First-principles data

r²SCAN gives orthorhombic SnScAgS3 [Cmcm] a hull distance of 39 meV atom⁻¹, a crystal binding energy relative to isolated atoms of 4.25 eV/atom, a D_calc of 4.52 g/cm^3 and a heat of formation with spin-orbit effects included of -1.080 eV/atom. r²SCAN+U+rVV10 gives cubic VCdK2Cl6 [Fm-3m] a hull distance of 58 meV atom⁻¹ and a D_calc of 2.93 g/cm^3.